Computed values

Formula; Space group; System; Functional; Remark; Result
rhombohedral Ga2S3; R-3c; (0001) plane strained biaxially by +2.4%; GGA-PBE; -; wavenumber of the lowest-lying optical phonon at the Brillouin zone centre (negative if imaginary) 65.08 cm⁻¹
trigonal AuInSb2; P3m1; at the lattice parameters of InGaSb2; GGA-PBEsol; -; "mean nearest-neighbour (NN) spacing 2.699 Å; mean bond length between the Au site and its 4 nearest neighbours 2.673 Å"
tetragonal ZnCoSn2S4; P4/mmm; -; GGA-PBEsol; doubtful; largest atomic spin magnetic moment 1.342 μB
tetragonal ordered Ge0.5Sn0.5O2; P-4m2; -; GGA-PBEsol; doubtful; εs 75.0
cubic PtHfSi; F-43m; (110) plane strained biaxially by +1%; GGA-PBE; without LO-TO splitting; highest-frequency Γ mode without LO–TO splitting 256 cm⁻¹
B8 AlAs; -; -; GGA-PBE; -; "average DOS within approximately ±0.2 eV of the Fermi level 0.206 states/eV per atom; average band velocity magnitude at EF 6.456 10⁵ m/s"
monoclinic ordered Na0.5Li0.5VSe2; P2/m; uniaxial [001] strain of +1.5%; GGA-PBEsol; -; "maximum first-shell V–neighbour separation r_max 2.599 Å; mean ε_trans -0.350 %"
orthorhombic Ni2CoFe; Pmma; -; GGA-PBE; -; "average DOS within approximately ±0.2 eV of the Fermi level 0.695 states/eV per atom; spin polarization near EF -51.63 %; largest atomic spin magnetic moment 2.725 μB"
rhombohedral Ga2InLuO6; R3; -; MACE-MPA-0 (machine-learned potential); -; bulk modulus B 176 GPa
orthorhombic VGaHg4O8; F222; -; PET-OMAD-S+D3(BJ) (machine-learned potential); without LO-TO splitting; highest-frequency Γ mode without LO–TO splitting 832 cm⁻¹
orthorhombic In3PAs2; Imm2; -; DFT-LDA; -; volume per atom 26.6 Å3/atom
cubic ordered Cd0.75Zn0.25S; P-43m; -; GGA-PBE; without LO-TO splitting; highest-frequency Γ mode without LO–TO splitting 283 cm⁻¹